Simulation summary

ordered Hf$_{0.5}$Zr$_{0.5}$O$_2$ (space group Pc), complex formed by Hf-site La and O-site N, polar orthorhombic phase, Hf and Zr in alternate (001) planes, charge 0, at a 4-fold site of O, C1 symmetry, atom: the defect's N, with 1 O, 2 Zr, 1 Hf and 1 La as neighbours by r²SCAN -> ω$_E$ (stiffest axis, all other atoms clamped) 684 cm-1, ν̃_E (intermediate-stiffness axis, all other atoms fixed) 633 cm-1, Einstein wavenumber along the softest principal axis (all other atoms fixed) 425 cm-1
the reaction AlH(Cp)* → AlH* + (Cp)* on Al/Cu-terminated η2-CuAl(001) (axes b < c < a) by optB88-vdW//rev-vdW-DF2 (remark: this method puts whole depositions too far uphill) -> reaction energy relative to isolated adsorbed species, without coadsorbate interactions -0.34 eV
GaN, complex formed by Ga-site Fe and a N self-interstitial, charge +2, spin 2, about C1 symmetry, nucleus: N with 1 Fe at 1.93 Å and 3 Ga at 1.96 Å, 1.93 Å from the atom with the most spin by r2SCAN on HSE06 geometries (remark: may be spin-contaminated; in a test radical the isotropic part was over 25% off the all-electron value) -> a$_{iso}$(¹⁴N) 6.78 MHz, dipolar hyperfine coupling T of ¹⁴N (A∥ = A$_{iso}$ + 2T) 1.17 MHz
amorphous ternary oxide containing indium and gallium in a mole ratio of 1 to 2, Ga atom (bonded to 5 O; 3.71 Å from the defect) at an O vacancy (charge 0; the missing O was bonded to 1 In and 2 Ga; nearest metals In at 1.7 Å, Ga at 1.8 Å, Ga at 2.8 Å, Ga at 3.1 Å and In at 3.3 Å) by HSE06 on r2SCAN geometries (remark: such values missed their lab check; a learned potential made the glass; includes a lasting rearrangement of the glass) -> ⁷¹Ga quadrupolar coupling constant C_Q 25.7 MHz